At the r2SCAN+D3(BJ)-ATM level, Y replacing Mg in wurtzite-derived Mg2PN3 (on 1 of 16 sublattice sites) (remark: doubtful: differences from other cells or methods may come from unequal k-meshes, smearings or other settings) shows a maximum local spin moment of 0.222 μ_B.